{"formula": "Er6MnBi2", "sg": "P-62m, No. 189", "xc": "r²SCAN+rVV10", "remark": "4f levels left out", "electronic density of states N(EF) with SO coupling [per eV per atom]": 0.39}
{"formula": "AgAu4Zn", "sg": "C2/m, No. 12", "xc": "r2SCAN", "electronic density of states N(EF) with SO coupling [per eV per atom]": 0.27}
{"formula": "Pb2AcInTe4", "sg": "I-4m2, No. 119", "xc": "r²SCAN+rVV10", "electronic density of states N(EF) with SO coupling [per eV per atom]": 0.05}
{"formula": "Rb2PtAs", "sg": "Cmcm, No. 63", "xc": "r²SCAN+rVV10", "electronic density of states N(EF) with SO coupling [per eV per atom]": 0.31}
{"formula": "Hf3Zr2Pt3", "sg": "P63/mcm, No. 193", "xc": "r2SCAN", "electronic density of states N(EF) with SO coupling [per eV per atom]": 0.59, "E_coh (SOC) [eV per atom]": 6.51}
{"formula": "La2Pd3PtAl4", "sg": "P-4m2, No. 115", "xc": "r2SCAN", "electronic density of states N(EF) with SO coupling [per eV per atom]": 0.69}
{"formula": "Hf3Zn5", "sg": "Cmcm", "xc": "r2SCAN", "electronic density of states N(EF) with SO coupling [per eV per atom]": 0.51, "E_coh (SOC) [eV per atom]": 3.42}
{"formula": "CaIr3Sn7", "sg": "R-3c, No. 167", "xc": "r2SCAN", "electronic density of states N(EF) with SO coupling [per eV per atom]": 0.25}